Computed values

We ran r²SCAN on InCoFeTi [F4̄3m] and found that its atomic volume is 13.6 A^3/atom.